B4PAs2Sb in R3m, -0.5% biaxial strain in the (11-20) plane; SevenNet-l3i5 (machine-learned potential); lowest optical phonon at the zone centre (negative if imaginary): 78.91 cm⁻¹
trigonal BeZn2Te3 in #156, under 0.5 GPa pressure; DFT-PBEsol; lowest optical phonon at the zone centre (negative if imaginary): 36.60 cm⁻¹
monoclinic Ge3C in #12; DFT (LDA); lowest optical phonon at the zone centre (negative if imaginary): 64.54 cm⁻¹
rhombohedral Ga7N2P5 in #160; SevenNet-l3i5 (machine-learned potential); lowest optical phonon at the zone centre (negative if imaginary): 41.78 cm⁻¹
CuAu-type InGaAs2, +2% [001] uniaxial strain; DFT-PBEsol; lowest optical phonon at the zone centre (negative if imaginary): 58.77 cm⁻¹; mean lattice thermal conductivity at 300 K: 17.64 W/(m K); lattice thermal conductivity across the c axis at 300 K: 17.84 W/(m K); lattice thermal conductivity along the c axis at 300 K: 17.23 W/(m K); mean lattice thermal conductivity at 300 K with a single isotope of each element: 17.72 W/(m K) [lab value: unstrained In0.5Ga0.5As (alloy, F-43m): thermal conductivity = 0.05 W/(cm K) (polycrystal, lattice part, minimum of the alloy series)]
monoclinic CaV2O6 (calcium metavanadate) in #12, -3% equibiaxial strain in (001); DFT-r2SCAN; lowest optical phonon at the zone centre (negative if imaginary): 106.3 cm⁻¹; mean electronic relative permittivity: 3.842; long-wavelength refractive index (mean over directions): 1.960
rhombohedral BaCaSe2O6 in #148; DFT-HSE06; lowest optical phonon at the zone centre (negative if imaginary): 65.85 cm⁻¹
rhombohedral Rb4MgP2 in #166, at the lattice parameters of Rb4CdP2; DFT-r2SCAN; lowest optical phonon at the zone centre (negative if imaginary): 38.04 cm⁻¹
tetragonal Y2SiMoO8 in #82; DFT-r2SCAN; lowest optical phonon at the zone centre (negative if imaginary): 91.41 cm⁻¹; mean electronic relative permittivity: 4.299; long-wavelength refractive index (mean over directions): 2.073; birefringence (extraordinary less ordinary index): -0.086
CdBeSSe in P3m1; DFT-r2SCAN; lowest optical phonon at the zone centre (negative if imaginary): 28.53 cm⁻¹; mean electronic relative permittivity: 5.563; long-wavelength refractive index (mean over directions): 2.359; birefringence (extraordinary less ordinary index): 0.117
trigonal HfPbSe3Te in #156, +1.6% equibiaxial strain in (0001); r2SCAN+D3(BJ); lowest optical phonon at the zone centre (negative if imaginary): 17.59 cm⁻¹
monoclinic Sc2S3 (scandium(III) sulfide) in #15; DFT-r2SCAN; lowest optical phonon at the zone centre (negative if imaginary): 116.6 cm⁻¹; mean lattice thermal conductivity at 300 K: 5.244 W/(m K); mean lattice thermal conductivity at 300 K with a single isotope of each element: 5.260 W/(m K)
Al5P4As in I-4m2; DFT-PBEsol; lowest optical phonon at the zone centre (negative if imaginary): 83.62 cm⁻¹; mean electronic relative permittivity: 8.557; mean lattice thermal conductivity at 300 K: 40.34 W/(m K); lattice thermal conductivity across the c axis at 300 K: 47.69 W/(m K); mean lattice thermal conductivity at 300 K with a single isotope of each element: 40.34 W/(m K); long-wavelength refractive index (mean over directions): 2.925
BaMg5P4 in P-3m1; DFT-PBEsol; lowest optical phonon at the zone centre (negative if imaginary): 74.72 cm⁻¹; mean electronic relative permittivity: 9.165; long-wavelength refractive index (mean over directions): 3.027
trigonal Cd2ZnSSe2 in #156; PET-MAD-S 1.6 (machine-learned potential); lowest optical phonon at the zone centre (negative if imaginary): 24.08 cm⁻¹
monoclinic Rb2Na2ThO4 in #12; r2SCAN+D4; lowest optical phonon at the zone centre (negative if imaginary): 66.29 cm⁻¹; mean electronic relative permittivity: 3.017; long-wavelength refractive index (mean over directions): 1.737
tetragonal NbRh3Al2 in #123, at the lattice parameters of NbRh3Ga2; SevenNet-0 (machine-learned potential); lowest optical phonon at the zone centre (negative if imaginary): 66.21 cm⁻¹
Ti2SSe2Te in P3m1; rVV10; lowest optical phonon at the zone centre (negative if imaginary): 27.10 cm⁻¹
rhombohedral MnPtBr6 in #148; PET-OMat-S (machine-learned potential) (remark: not the ground state); lowest optical phonon at the zone centre (negative if imaginary): 57.07 cm⁻¹
trigonal Ga3NAs2 in #156; DFT-r2SCAN; lowest optical phonon at the zone centre (negative if imaginary): 43.38 cm⁻¹
orthorhombic RuCu2Al in #47; DFT-PBEsol; lowest optical phonon at the zone centre (negative if imaginary): 114.8 cm⁻¹
trigonal In5AlAs6 in #156, [1-100] axis strained by -2.25%, remaining dimensions unchanged; DFT-PBEsol; lowest optical phonon at the zone centre (negative if imaginary): 27.00 cm⁻¹
trigonal Sc2O2S (scandium oxysulfide) in #164; DFT-PBEsol; lowest optical phonon at the zone centre (negative if imaginary): 194.6 cm⁻¹; mean electronic relative permittivity: 6.483; long-wavelength refractive index (mean over directions): 2.546; birefringence (extraordinary less ordinary index): -0.030
rhombohedral CaAl2SnO6 in #146; DFT-PBEsol; lowest optical phonon at the zone centre (negative if imaginary): 177.8 cm⁻¹; mean electronic relative permittivity: 3.993; long-wavelength refractive index (mean over directions): 1.998; birefringence (extraordinary less ordinary index): -0.073
Bi4Te4I3Cl in Cm; rVV10; lowest optical phonon at the zone centre (negative if imaginary): 18.44 cm⁻¹
Mg3GaO in Pm-3m; DFT-r2SCAN; lowest optical phonon at the zone centre (negative if imaginary): 165.1 cm⁻¹; electron-phonon coupling constant λ: 0.368; electrons' mean free path at 300 K: 12.14 nm
α-beryllium oxide, -1.5% [0001] uniaxial strain; DFT-r2SCAN; lowest optical phonon at the zone centre (negative if imaginary): 343.1 cm⁻¹; mean lattice thermal conductivity at 300 K: 371.4 W/(m K); lattice thermal conductivity across the c axis at 300 K: 367.5 W/(m K); lattice thermal conductivity along the c axis at 300 K: 379.2 W/(m K); mean lattice thermal conductivity at 300 K with a single isotope of each element: 379.9 W/(m K) [lab value: unstrained BeO (P63mc): thermal conductivity = 270 W/(m K) (substrate ceramic), thermal conductivity = 2.5 W/(cm K) (approximate); unstrained BeO (bromellite, P63mc): thermal conductivity = 370 W/(m K) (in the basal plane)]
orthorhombic ScIn2AlN4 in #38, under 12 GPa pressure; DFT-PBEsol; lowest optical phonon at the zone centre (negative if imaginary): 71.26 cm⁻¹; mean lattice thermal conductivity at 300 K: 45.95 W/(m K); mean lattice thermal conductivity at 300 K with a single isotope of each element: 46.20 W/(m K)
1T-titanium ditelluride, under +1.5% shear between [1-100] and [11-20]; r2SCAN+D3(BJ); lowest optical phonon at the zone centre (negative if imaginary): 103.5 cm⁻¹
double perovskite Ba2ScNbO6; r2SCAN+D3(BJ)-ATM; lowest optical phonon at the zone centre (negative if imaginary): 109.1 cm⁻¹; mean electronic relative permittivity: 4.758; long-wavelength refractive index (mean over directions): 2.181; birefringence (extraordinary less ordinary index): 0.000
monoclinic SnPbGe3Si3 in #6, -2% equibiaxial strain in (001); DFT-r2SCAN; lowest optical phonon at the zone centre (negative if imaginary): 41.49 cm⁻¹
monoclinic As3PTe6 in #6; rVV10; lowest optical phonon at the zone centre (negative if imaginary): 43.98 cm⁻¹